Simulation summary

compound, symmetry, system, theory, density of states within about 0.2 eV of the Fermi energy [states/eV per atom]
Pt2 Rh1 Ti3, -, "slab cut parallel to the (110) plane, about 8 Å thick ({110} on the underlying tetragonal axes)", HISS, 0.729
Ga1 La1 Rh1, P4/nmm, -, mBEEF, 0.769
La1 Rh1 Sn1 (10-10) surface, P-62m, 19.3 Å film, DFT-r2SCAN, 0.672
FeB-type titanium monosilicide (110) surface, Pnma, 9.5 Å film, vdW-DF-cx, 0.569
Co2 Ga1 V1 (110) surface, Fm-3m, 6.0 Å film, DFT (LDA), 1.010
In5 Ni1 Rh4 (101) surface, P4/mmm, 9.2 Å film, DFT (LDA), 0.660
Pb8 Te1, I4/mmm, -, HSEsol, 0.523
Au1 Ca1 Sr2 (010) surface, Pnma, 10.3 Å film, HSE12s, 0.796
Ba1 Ca1 Zn1 (100) surface, I4mm, 13.5 Å film, DFT-r2SCAN, 0.988
Mo2 V1, -, "slab cut parallel to the (010) plane, about 11 Å thick ({110} on the underlying cubic axes)", DFT-r2SCAN, 0.812
BaIrRh2In4, R-3m, -, DFT-r2SCAN, 0.513
BaCa2Mg2In2, R-3m, "(11-20) surface, 12.7 Å film", MS-B86bl, 0.800